Within r2SCAN, Ti₄Ge₂CO (space group P-3m1) is found to have a plasma frequency of 3.87 eV, a rms Fermi velocity of 3.94 ×10⁵ m/s, a resistivity times mean free path of 15.0 ×10⁻¹⁶ Ω m², a lowest plasma frequency of 2.75 eV, a highest plasma frequency of 4.33 eV and a resistivity times mean free path along best axis of 12.2 ×10⁻¹⁶ Ω m².
Within r2SCAN, MgZn4In (space group F-43m) is found to have a plasma frequency of 8.41 eV, a rms Fermi velocity of 11.8 ×10⁵ m/s and a resistivity times mean free path of 8.66 ×10⁻¹⁶ Ω m².
TaNiS5 (space group Cmcm) was studied in r²SCAN+rVV10, where its plasma frequency equals 2.88 eV, its rms Fermi velocity equals 5.35 ×10⁵ m/s, its resistivity times mean free path equals 32.9 ×10⁻¹⁶ Ω m², its lowest plasma frequency equals 0.82 eV, its highest plasma frequency equals 4.07 eV and its resistivity times mean free path along best axis equals 17.8 ×10⁻¹⁶ Ω m².
Within r2SCAN, Sr2Mg15Zn2 (space group R-3m) is found to have a plasma frequency of 3.79 eV, a rms Fermi velocity of 5.45 ×10⁵ m/s, a resistivity times mean free path of 20.1 ×10⁻¹⁶ Ω m², a lowest plasma frequency of 3.49 eV, a highest plasma frequency of 4.33 eV and a resistivity times mean free path along best axis of 15.6 ×10⁻¹⁶ Ω m².
SrCa₂Pd₆PtB₂ (space group R-3m) was studied in r2SCAN, where its plasma frequency equals 2.84 eV, its rms Fermi velocity equals 4.82 ×10⁵ m/s, its resistivity times mean free path equals 31.3 ×10⁻¹⁶ Ω m², its lowest plasma frequency equals 2.37 eV, its highest plasma frequency equals 3.59 eV and its resistivity times mean free path along best axis equals 21.3 ×10⁻¹⁶ Ω m².
Within r2SCAN, Cu₈TeS₄ (space group Cm) is found to have a plasma frequency of 2.19 eV, a rms Fermi velocity of 2.85 ×10⁵ m/s, a resistivity times mean free path of 31.4 ×10⁻¹⁶ Ω m², a lowest plasma frequency of 0.67 eV, a highest plasma frequency of 3.50 eV and a resistivity times mean free path along best axis of 12.6 ×10⁻¹⁶ Ω m².
Within r2SCAN, Sr₄PdPt (space group I4₁/amd) is found to have a plasma frequency of 1.71 eV, a rms Fermi velocity of 5.08 ×10⁵ m/s, a resistivity times mean free path of 89.5 ×10⁻¹⁶ Ω m², a lowest plasma frequency of 1.69 eV, a highest plasma frequency of 1.71 eV and a resistivity times mean free path along best axis of 89.1 ×10⁻¹⁶ Ω m².
Sc2PdZn (space group P4/mmm) was studied in r2SCAN, where its plasma frequency equals 5.07 eV, its rms Fermi velocity equals 5.41 ×10⁵ m/s, its resistivity times mean free path equals 10.8 ×10⁻¹⁶ Ω m², its lowest plasma frequency equals 4.91 eV, its highest plasma frequency equals 5.37 eV and its resistivity times mean free path along best axis equals 9.81 ×10⁻¹⁶ Ω m².
LaMg₄Ni (space group Pmma) was studied in r2SCAN, where its plasma frequency equals 3.32 eV, its rms Fermi velocity equals 3.77 ×10⁵ m/s, its resistivity times mean free path equals 18.3 ×10⁻¹⁶ Ω m², its lowest plasma frequency equals 2.70 eV, its highest plasma frequency equals 3.82 eV and its resistivity times mean free path along best axis equals 14.3 ×10⁻¹⁶ Ω m².
Mg4Sc3Si8O24 (space group P2) was studied in r2SCAN, where its plasma frequency equals 0.53 eV, its rms Fermi velocity equals 0.67 ×10⁵ m/s, its resistivity times mean free path equals 199 ×10⁻¹⁶ Ω m², its lowest plasma frequency equals 0.18 eV, its highest plasma frequency equals 0.87 eV and its resistivity times mean free path along best axis equals 89.1 ×10⁻¹⁶ Ω m².
Within r2SCAN, FeCoIr₆ (space group P4/mmm) is found to have a plasma frequency of 4.74 eV, a rms Fermi velocity of 3.88 ×10⁵ m/s, a resistivity times mean free path of 9.46 ×10⁻¹⁶ Ω m², a lowest plasma frequency of 4.03 eV, a highest plasma frequency of 5.06 eV and a resistivity times mean free path along best axis of 8.50 ×10⁻¹⁶ Ω m².
Within r2SCAN, Sc3VC4 (space group Immm) is found to have a plasma frequency of 1.84 eV, a rms Fermi velocity of 2.22 ×10⁵ m/s, a resistivity times mean free path of 35.7 ×10⁻¹⁶ Ω m², a lowest plasma frequency of 1.66 eV, a highest plasma frequency of 2.11 eV and a resistivity times mean free path along best axis of 26.8 ×10⁻¹⁶ Ω m².
Ba₂Pd₄InGe (space group P-3m1) was studied in r2SCAN, where its plasma frequency equals 4.75 eV, its rms Fermi velocity equals 6.43 ×10⁵ m/s, its resistivity times mean free path equals 15.4 ×10⁻¹⁶ Ω m², its lowest plasma frequency equals 1.02 eV, its highest plasma frequency equals 5.77 eV and its resistivity times mean free path along best axis equals 10.5 ×10⁻¹⁶ Ω m².
Rh₂PtZn₈ (space group Immm) was studied in r2SCAN, where its plasma frequency equals 5.26 eV, its rms Fermi velocity equals 7.21 ×10⁵ m/s, its resistivity times mean free path equals 13.4 ×10⁻¹⁶ Ω m², its lowest plasma frequency equals 3.73 eV, its highest plasma frequency equals 6.45 eV and its resistivity times mean free path along best axis equals 9.56 ×10⁻¹⁶ Ω m².
Within r2SCAN, Sc₂Ir₃Si (space group P6₃/mmc) is found to have a plasma frequency of 3.34 eV, a rms Fermi velocity of 3.72 ×10⁵ m/s, a resistivity times mean free path of 17.9 ×10⁻¹⁶ Ω m², a lowest plasma frequency of 2.52 eV, a highest plasma frequency of 4.56 eV and a resistivity times mean free path along best axis of 10.9 ×10⁻¹⁶ Ω m².
Within r2SCAN, MnFe₇ (space group Im-3m) is found to have a plasma frequency of 5.71 eV, a rms Fermi velocity of 5.11 ×10⁵ m/s, a resistivity times mean free path of 9.38 ×10⁻¹⁶ Ω m² and a spin polarisation of current of 48 %.